First-principles data

## C<sub>17</sub>H<sub>18</sub>N<sub>2</sub>O<sub>2</sub> (space group P-1, no. 2)
r²SCAN+rVV10 results
E<sub>f</sub>: -0.12 eV atom⁻¹

## chalcopyrite Ga<sub>0.5</sub>Al<sub>0.5</sub>P
DFT (r2SCAN) results
band gap pressure coefficient: -21.0 meV/GPa
calculated ∂E<sub>g</sub>/∂(ln V): 1.87 eV
calculated derivative of the smallest direct gap with respect to ln V: 1.87 eV
bulk modulus of elasticity: 89.3 GPa